DFT results

Crystal, System, Functional, Remark, Transition level above valence band of GaAs (0/-2) [eV]
As dangling bond (backed by two Ga and one As) with added F near the interface of Al2O3 on As-terminated GaAs(001), "in GaAs, 1.2 Å from the lower As-terminated GaAs(001)/Al2O3 interface (no. 2)", r2SCAN meta-GGA, one site in one model; a lower structure may be missing; the passivant doesn't stay bonded at the defect; the defect moves or rebonds away from this site; its depth differs with its charge; the same calculation in HSE06 missed its lab check, 0.01